Rh3Cu2Sb (11-20) surface (space group P-3m1, No. 164) by r2SCAN+rVV10 → surface energy per unit area 2.05 J/m2
SrCu2GeS4 (01-11) surface (space group P3221, No. 154) by r2SCAN+rVV10 (remark: may be polar) → surface energy per unit area 0.74 J/m2
MgCdSn2P4 (001) surface (space group I-4, No. 82) by r2SCAN+rVV10 (remark: may be polar) → surface energy per unit area 1.00 J/m2
NiCuAl (001) surface (space group Cmcm, No. 63), without spin polarization by r2SCAN → surface energy per unit area 2.05 J/m2
NaOCN (sodium cyanate) (space group R3m, No. 160), (01-12) facet by r2SCAN → surface energy per unit area 0.20 J/m2
Ag3SbS4 (001) surface (space group I-42m, No. 121) by r2SCAN (remark: may be polar) → surface energy per unit area 0.61 J/m2
CePt4B (10-12) surface (space group P6/mmm, No. 191) by r2SCAN → surface energy per unit area 1.57 J/m2
Pt3Sn2 (space group Pnma), (101) surface by r2SCAN → surface energy per unit area 1.05 J/m2